Simulation summary

formula, symmetry, system, functional, remark, result
Mg3Pd, -, "(11-20) surface slab, ca. 12 Å thick, outermost magnesium exchanged for cadmium", HSE06, -, density of states within about 0.2 eV of the Fermi energy 0.423 states/eV per atom
InAlI4, #11, "neutral missing In atom, 24-site supercell, all Δμ = 0 relative to the elemental phases", r2SCAN+rVV10, -, E_form 1.34 eV
Cd3ZnS2Te2, #156, "(11-20) face, slab thickness = 6.4 Å", N12-SX, -, ionization potential 5.98 eV
WGe2, -, "(101) surface slab, ca. 12 Å thick, outermost germanium exchanged for silicon", HSE06, -, calculated E_gap 0.00 eV
HfZrS2Se2, #12, "2D sheet, 1 ML", r2SCAN+rVV10, -, average electron effective mass 0.50 m₀
VCr3, #123, "neutral missing vanadium atom, 32 atoms per supercell", HSE06, -, density of states within about 0.4 eV of the Fermi energy 0.517 states/eV per atom
PdSn, #62, "(1 1 0) face, slab thickness = 9.9 Å", rev-vdW-DF2, -, WF 4.57 eV
HfTi5N4, #2, "neutral missing N atom (next to 1 Hf and 5 Ti), 30 atoms per supercell", PBEsol, -, density of states within about 0.4 eV of the Fermi energy 0.628 states/eV per atom
Ba2BiTaO6, #148, "W substituting for Ta, 1 in every 4 substituted", r2SCAN, -, net spin magnetisation per cell 0.999 Bohr magnetons; largest local spin magnetic moment μ_spin 0.697 Bohr magnetons
FePdNi2N, #123, -, PBEsol+DMFT, -, largest paramagnetic-state d-shell local moment at long times 2.545 Bohr magnetons; instantaneous d-shell moment (maximum over sites) 2.774 Bohr magnetons
K4InBr5, #87, "(0 0 1) face, slab thickness = 13.1 Å", r2SCAN+D4, -, ionization potential 5.15 eV
Mo2AlC, #160, "(11-20) face, slab thickness = 9.0 Å", HSE06, -, density of states within about 0.2 eV of the Fermi energy 0.495 states/eV per atom
InSbS3, #12, "2D sheet, number of layers: 2", r2SCAN+D3(BJ)-ATM, -, orientationally averaged effective hole mass (harmonic average) 0.764 m₀
ZrTiCSe, #186, "neutral Ti-on-Zr antisite, 32-site supercell, all Δμ = 0 relative to the elemental phases", r2SCAN+SOC, -, E_form 0.45 eV
CaAuSb, #186, "(11-20) face, slab thickness = 7.0 Å", PBEsol, -, calculated min. direct gap 0.246 eV
ZrSnS4, #8, "2D sheet, 1 ML", r2SCAN+SOC, -, EA 6.22 eV
alpha-Ta2C, P-3m1, "Sc substituting for Ta, 1 in 18", r2SCAN+SOC, -, ΔE_sub 0.55 eV
Mg2InCr3S8, R-3m, "Zn substituting for Cr, 1 in 6", HSE06, not the ground state, calculated largest gap near EF 1.785 eV; net spin magnetisation per cell 14 Bohr magnetons; largest local spin magnetic moment μ_spin 2.998 Bohr magnetons
FeCo3Pd2, #156, "(11-20) face, slab thickness = 6.5 Å", r2SCAN, -, density of states within about 0.2 eV of the Fermi energy 0.717 states/eV per atom; spin polarization P close to the Fermi level -64.72 %; largest local spin magnetic moment μ_spin 3.231 Bohr magnetons
Mg5NiO6, #12, "neutral missing Mg atom (site 1 of 3), 36 atoms per supercell", PBEsol+SOC, -, net spin magnetisation per cell 4.018 Bohr magnetons; largest local spin magnetic moment μ_spin 1.211 Bohr magnetons; highest atom-resolved orbital moment mL in absolute value 0.106 Bohr magnetons
MgCdHg2Se4, #156, "neutral missing Mg atom, 32-site supercell, all Δμ = 0 relative to the elemental phases", r2SCAN, -, E_form 5.06 eV
Fe4GaAl5, #123, "(1 1 0) face, slab thickness = 4.1 Å", PBEsol+SOC, -, WF 4.42 eV
Ga5N2As3, #5, "neutral missing As atom (site 1 of 2), 30-site supercell, all Δμ = 0 relative to the elemental phases", LDA, doubtful: it includes the strain energy of another functional's geometry, E_form 3.31 eV
Sr2AgAu5Ga8, #107, -, MACE-MPA-0 (machine-learned potential), -, vt (polycrystal) 1.312 km s⁻¹; elastic Debye temperature θD 158.7 K
Ru7SSi8, P1, close pair, r2SCAN, doubtful: a label or description may not fit the structure that was computed, binding energy Eb of the defect pair (negative for attraction) -1.111 eV
Mn2Ge, #139, "(0 0 1) face, slab thickness = 12.3 Å", v2-sregTM, -, WF 4.26 eV
HfZrTi2S4Se4, #12, -, HSE06+D3(BJ), doubtful: the cell and its end members may not have kept one structure, mixing enthalpy with respect to P2/m ZrTiS2Se2 and P2/m HfTiS2Se2 0.140 meV/atom
γ-MnO2, #12, "(0 0 1) face, slab thickness = 15.0 Å", LDA, not the ground state, largest local spin magnetic moment μ_spin 2.959 Bohr magnetons
Ru2Co2NiAl5, #166, -, PBEsol, -, cell volume per atom 12.1 Å^3/atom
Nb4Cr4CN3, #38, "O substituting for N (site 2 of 2), 1 in every 6 substituted", r2SCAN, -, lattice parameter a 3.020 angstrom; unit cell dimension b 6.053 angstrom; lattice constant c 14.74 angstrom; average of the 6 shortest interatomic distances from the doping site 2.219 angstrom; volumetric strain based on volume per atom 0.169 %
Nb2GaN, #194, -, TM, doubtful: it relaxed to a cell whose proportions differ from the given one's by over 8%, density of states within about 0.4 eV of the Fermi energy 0.343 states/eV per atom
Y8SbB18, #15, far configuration, r2SCAN+SOC, -, density of states within about 0.4 eV of the Fermi energy 0.248 states/eV per atom